Calculated properties

| Compound | Symmetry | System | Functional | Remark | Result |
|---|---|---|---|---|---|
| near-interface oxygen vacancy in a-La2O3/a-HfO2 | - | a-HfO2 side, 3.2 Å from interface 1, site with 4 Hf nearest neighbors | HISS | one site in one model; a metastable level in HSE06; the glass itself may hold the carrier; the defect moves or rebonds away from this site; not converged with the cell's size; a lower structure may be missing; the same calculation in HSE06 missed its lab check | (+2/+1) charge transition level above the VBM of amorphous La2O3 5.13 eV |
| Nb3Al | Pm-3n | Cl at a vacancy of Nb near Nb on Al's site | RPBE | not checked against measurements; the lattice has imaginary phonons in one or more functionals; may not be converged with the cell's size; may depend on the cell's size | formation-energy difference from Cl_Al -0.73 eV |
| Br/Rh(100) with 13.9 Br atoms nm⁻² adsorbed on the originally clean surface | - | reaction 1/2 Br2(g) → Br(surface), A = 1.15 nm² per surface cell | rev-vdW-DF2//r²SCAN+rVV10 | r2SCAN+rVV10 missed its lab check; a rebuilt layer, which a real surface needn't reach; its electronic state is in doubt | avg. reaction energy, zero to current coverage -1.24 eV; mean ΔE_rxn from 10.5 nm⁻² up to this coverage -0.30 eV |
| diffusion of the O self-interstitial along the (120) twin boundary in monoclinic HfO2 | - | charge -2 | DD-PBE0 | the same calculation in r2SCAN missed its lab check; no finite-size charge correction | ΔEm ([001]) 0.32 eV |
| silanol-terminated SiO2 (α-cristobalite, (101) face) with 4.9 single ≡Si–OH sites per nm² | - | C atom (in C6H15O6Si; bonded to H, 2 O and C) of the adsorbed product of the step O-Si(OEt)3* + O3 → O-Si(OEt)2(OCHMe-OOOH)* (earlier: Si(OEt)4 binds at O-H and loses OEt as EtOH), coverage 0.61 × 10¹⁴ cm⁻² | HSE06 ΔSCF on r²SCAN+rVV10 geometries | not checked against measurements; the product may have lower forms | core-level C 1s binding-energy shift relative to C bonded to 2 H, O and C in gaseous Si(OEt)4 2.21 eV |
| InGaZnO4 (amorphous, surface OH: 6.9 nm⁻²) | - | band of the symmetric Mo-O stretch of O bonded to Ga and Mo (mixed with the Ga-O stretch of O bonded to Ga and Mo; one mode per cell) at the reacting site after the step O-H* + O-MoO2Cl* → (O)2MoO2* + HCl (earlier: MoO2Cl2 binds at O-H and loses Cl as HCl), A_cell = 1.2 nm² | r²SCAN+rVV10 | one small patch, and a learned potential made the glass; the product may have lower forms | mean internuclear distance r of the bonds taking part in the stretch 1.846 angstrom; axial component of the bond's Cartesian interatomic force constant 24.9 eV/Å²; relative weight of the specified vibration in the band 57 % |
| bare GaP(110) | - | etch step *GaF2 + F2(g) → *GaF2-F + F (on 1 P), where F is shared with Ga (F2 splitting its F-F bond; once the site has reacted with 2 F2), 1.25 nm² cell | r²SCAN+rVV10 | a surface atom is also pulled from its site; charges from the smooth valence density | net Bader charge on the atoms originating from the gas, with the products adsorbed -1.54 e |
| gaseous Ge(allyl)Me3 | - | name: (allyl)trimethylgermane | binary-encounter-Bethe (BEB) theory on G0W0 levels//ωB97X-D3(BJ) | not checked against measurements | total ionisation cross section σ_ion for 10 eV electrons 0.182 Å²; total ionisation cross section σ_ion for 12 eV electrons 1.01 Å²; total ionisation cross section σ_ion for 15 eV electrons 3.25 Å²; total ionisation cross section σ_ion for 20 eV electrons 8.41 Å²; total ionisation cross section σ_ion for 30 eV electrons 15.6 Å²; total ionisation cross section σ_ion for 50 eV electrons 20.9 Å² |